{"formula": "held-flat layered hexagonal AlN with 6.25% O substituting on the anion sublattice and 2.08% charge-compensating vacancies on the cation sublattice", "case": "clamped to the wurtzite phase's (0001) plane at 0% biaxial strain, Al47N45O3 cell", "xc": "r2SCAN+rVV10", "ECN of Al": 3.6, "average bond length of Al [Å]": 1.821, "ECN of N": 3.6, "average bond length of N [Å]": 1.824, "ECN of O": 2.3, "average bond length of O [Å]": 1.772}
{"formula": "hexagonal lanthanum oxide", "case": "complex of Sr incorporated on the La sublattice and a missing O atom (SrLa–VO), charge 0, spin 1/2, on the O site with 6 La at a mean 2.73 Å, about Cs symmetry, nucleus: Sr with 6 O at 2.38 to 2.87 Å, part of the defect, 5.65 Å from the atom with the most spin", "xc": "PBEsol on HSE06 geometries", "remark": "the isotropic part lacks core polarization", "isotropic hyperfine interaction constant A_iso for ⁸⁷Sr [MHz]": -23.7, "dipolar hyperfine coupling constant T of ⁸⁷Sr (A∥ = a_iso + 2T) [MHz]": -2.86}
{"formula": "adsorbate-free Ru(0001) surface", "case": "ordered monolayer of the alcohol C10H5F17O (R-OH → RO* + ½ H2, R = 1H,1H,2H,2H-perfluorodecyl), surface density 2.27 molecules per nm², 1 in each cell", "xc": "BEEF-vdW on rev-vdW-DF2 geometries", "remark": "this kind of calculation missed its lab check; such changes were mostly too negative", "change in work function after coating (Δφ) [eV]": 0.06}
{"formula": "rutile SnO2", "sg": "P42/mnm", "case": "Zn on Sn's site, charge +1, spin 3/2, about Cs symmetry", "xc": "DD-PBE0 on HSE06 geometries", "remark": "a lower, rearranged state exists", "net unpaired spin on all oxygen atoms combined [electrons]": 3.05, "net unpaired spin on all tin atoms combined [electrons]": -0.04, "net unpaired spin on all zinc atoms combined [electrons]": 0.00}
{"formula": "amorphous In-Ga-Zn oxide (In:Ga:Zn = 1:2:1)", "case": "O atom (bonded to 2 In and 2 Ga; 3.53 Å from the defect) at an O vacancy (charge 0; the missing O was bonded to 1 In and 3 Ga; nearest metals Ga at 1.4 Å, In at 2.0 Å, Ga at 2.3 Å, Ga at 2.6 Å and Ga at 3.5 Å)", "xc": "DFT (r2SCAN)", "remark": "such values missed their lab check; a learned potential made the glass; the sign means little, as η is near 1", "C_Q(¹⁷O) [MHz]": -1.81, "electric-field-gradient (EFG) asymmetry η": 0.97}
{"formula": "reaction (Cp)* → CHCHCHCHCH* on Co/Si-terminated CoSi2(110)", "xc": "optB88-vdW//rev-vdW-DF2", "remark": "not checked against measurements", "ΔE_r (each adsorbed species calculated separately) [eV]": 0.00}
{"formula": "adsorbed RhCl3 on Rh(111) with preadsorbed Cl at 6.0 atoms/nm²", "case": "periodic surface cell of 1.01 square nanometres", "xc": "RPBE//rev-vdW-DF2", "remark": "the same calculation in rev-vdW-DF2 missed its lab check on clean surfaces; an adsorbed state may be short-lived; it may split as it lands", "shift in adsorption energy vs. the clean surface (positive if weaker) [eV]": 2.26}
{"formula": "amorphous Ga-Zn oxide (Ga:Zn = 5:1)", "case": "O atom (bonded to 2 Ga and 1 Zn; 2.89 Å from the defect) at interstitial H (charge -1; as H on metal; nearest metals Ga at 1.5 Å, Ga at 2.7 Å, Ga at 2.8 Å, Ga at 3.2 Å and Zn at 3.4 Å)", "xc": "DFT (r2SCAN)", "remark": "such values missed their lab check; a learned potential made the glass; usually not the lowest form at this charge", "C_Q(¹⁷O) [MHz]": 5.42, "electric-field-gradient (EFG) asymmetry η": 0.38}
{"formula": "the reaction HCOOH* → HCO* + OH* on Mo(110) precovered with 1.1 PhMe per nm²", "case": "1.75 nm² cell", "xc": "r2SCAN+rVV10//rev-vdW-DF2", "remark": "not checked against measurements", "ΔE_r (each adsorbed species calculated separately) [eV]": -1.59}
{"formula": "amorphous In-Ga oxide (In:Ga = 1:2)", "case": "O atom (bonded to 2 In and 1 Ga; to 3 In and 1 Ga without the defect; 3.18 Å from the defect) at interstitial H (charge -1; as a hydroxyl; nearest metals Ga at 2.3 Å, Ga at 2.5 Å, Ga at 2.5 Å, Ga at 2.6 Å and In at 3.0 Å)", "xc": "DFT (r2SCAN)", "remark": "not checked against measurements; a learned potential made the glass; metals trap two of the electrons, and in HSE06 such forms are almost never as stable as charge +1; includes a lasting rearrangement of the glass; without the cell's charged background, about 0.2 eV higher per unit of positive charge; with the core hole its sign may differ", "initial-state contribution to the O 1s binding energy shift from the average over O atoms in the defect-free film [eV]": 0.03, "initial-state O 1s core-level shift (CLS) from the same atom's binding energy in the pristine structure [eV]": 0.03}
{"formula": "F-terminated β-Ga2O3(010) (11.6 F/nm²)", "case": "ligand transfer F* + TiCl4 → Cl* + TiFCl3, which hands Cl to a top Ga atom (originally bonded to 3 F and 2 O), in-plane supercell area: 1.37 nm2", "xc": "HSE06-D3(BJ)//r2SCAN+rVV10", "remark": "r2SCAN+rVV10 missed its lab check on barriers; a higher saddle may lie on the way; a lower path may exist; a more strongly bound state lies off this path; the saddle may be that of another motion; the surface is metastable, as it has a lower form", "effective activation energy E_a,eff (largest uphill climb from any state to a later one, desorption included) [eV]": 1.22}
{"formula": "aqueous Si–Si bond cleavage in SiH(SiH3)F-SiH3 (a cluster model of silicon) by H2O with the assistance of H3PO4", "case": "3 added explicit waters, c(etchant) = 1 mol/L, along the associative path", "xc": "r2SCAN-D4/SMD//B3LYP-D4", "remark": "this method missed its lab check", "Gibbs free energy of activation ΔG‡ at 25 °C for the greatest climb from the reactants or any previously reached minimum [kJ mol⁻¹]": 99.3, "log10 of the per-bond transition state theory rate in s⁻¹ at 25 °C in 1 M etchant": -4.6}
{"formula": "OH-terminated amorphous InGaZnO4 (6.9 OH nm⁻²)", "case": "band of the Ga-O stretch of OH bonded to Ga (one mode per cell) at the reacting site before the step O-H* + O-SiH3* → (O)2SiH2* + H2 (earlier: SiH3(NiPr2) binds at O-H and loses NiPr2 as HNiPr2), slab model with a cell area of 1.2 nm²", "xc": "r2SCAN+rVV10", "remark": "one small patch, and a learned potential made the glass", "⟨d⟩ of the stretching bonds [Å]": 1.821, "Cartesian IFC between the bonded atoms in the bond direction [eV/Å²]": 16.7}
{"formula": "tungsten disilicide", "sg": "I4/mmm", "case": "Pd incorporated on the Si sublattice (PdSi), rich limits from the elemental reference phases or the onset of spontaneous vacancy formation, neglecting secondary compound phases", "xc": "RPBE on r2SCAN geometries", "remark": "not checked against measurements; may not be converged with the cell's size", "solution energy of Pd under W-rich conditions, relative to bulk Pd [eV]": 1.18, "solution energy of Pd under Si-rich conditions, relative to bulk Pd [eV]": 1.63}
{"formula": "GaN(10-10), with one NH2 on each top Ga and one H on each top N", "case": "reaction N-GaMe2* + NH2 → N-GaMe(NH2)* + Me (ligand's substitution by a radical; following N-H* + GaMe3 → N-GaMe2* + CH4; the grafted Ga is bonded to one N and one NH2 of the surface), 0.99 nm² cell", "xc": "rev-vdW-DF2//r2SCAN+rVV10", "remark": "not checked against measurements", "reactant adsorption energy (negative if bound) [eV]": -0.18, "reaction energy from separated reactants to separated products [eV]": -0.85, "energy of reaction from isolated reactants to adsorbed products, before any product desorbs [eV]": -1.06, "desorption energy of the gaseous product [eV]": 0.21}
{"formula": "rutile germanium dioxide", "sg": "P42/mnm", "case": "complex of Ga incorporated on the Ge sublattice and N incorporated on the O sublattice (GaGe–NO), ground-state structure at each charge state q", "xc": "DD-r2SCAN", "remark": "depends on the cell's size; not checked against measurements", "relaxation volume in charge state +4 with the Fermi level at the valence band maximum [Å3]": 16.7, "relaxation volume for q = +4, E_F at the CBM [Å3]": 50.1, "∂E^f/∂ε_biax, (001) plane, tensile ε > 0, q = +4, E_F = VBM [meV/%]": -429, "strain derivative of the defect formation energy for uniaxial stress along [100] (tensile strain positive), charge state +4, E_F at the VBM, minimum over defect orientations [meV/%]": -184, "maximum strain derivative of the defect formation energy over orientations, uniaxial tension along [100], charge state +4, Fermi level at the VBM [meV/%]": -40}